Computed values

Task: estimate the r2SCAN result for a three-N-backbonded Ga dangling bond plus NH<sub>2</sub> near the interface between SiO<sub>2</sub> and the polar faces of Al<sub>0.25</sub>Ga<sub>0.75</sub>N (in Al<sub>0.25</sub>Ga<sub>0.75</sub>N, 0.6 Å from the metal-polar Al<sub>0.25</sub>Ga<sub>0.75</sub>N(0001)/SiO<sub>2</sub> interface (no. 1)) (remark: one site in one model; a metastable level in HSE06; a lower structure may be missing; the passivant also bonds to other atoms; its depth differs with its charge; the same calculation in HSE06 missed its lab check).
Answer: transition level above valence band of Al0.25Ga0.75N (+2/+1) 0.15 eV

Task: estimate the r2SCAN result for near-interfacial aluminum vacancy in the Al<sub>2</sub>O<sub>3</sub>/Al<sub>0.25</sub>Ga<sub>0.75</sub>N(0001) system (d = 0.8 Å from interface 1 into Al<sub>0.25</sub>Ga<sub>0.75</sub>N, (0001) Ga-face of Al<sub>0.25</sub>Ga<sub>0.75</sub>N abutting Al<sub>2</sub>O<sub>3</sub>, NN: 3 N + 1 O) (remark: one site in one model; includes a wider rearrangement of the stack; not converged with the cell's size; the same calculation in HSE06 missed its lab check).
Answer: transition level above valence band of Al0.25Ga0.75N (+2/+1) 1.13 eV and transition level above valence band of Al0.25Ga0.75N (+1/-1) 1.13 eV

Task: estimate the r2SCAN result for an N dangling bond backed by two Si, with the N replaced by Se, near the interface of Si<sub>3</sub>N<sub>4</sub> on polar Al<sub>0.25</sub>Ga<sub>0.75</sub>N (a-Si<sub>3</sub>N<sub>4</sub>, 3.3 Å from interface 1 on metal-polar Al<sub>0.25</sub>Ga<sub>0.75</sub>N(0001)) (remark: one site in one model; one charge is only metastable; the glass itself may hold the carrier; includes a wider rearrangement of the stack; the same calculation in HSE06 missed its lab check).
Answer: transition level above valence band of Al0.25Ga0.75N (0/-1) 3.23 eV, transition level above valence band of Al0.25Ga0.75N (0/-2) 3.20 eV and transition level above valence band of Al0.25Ga0.75N (-1/-2) 3.18 eV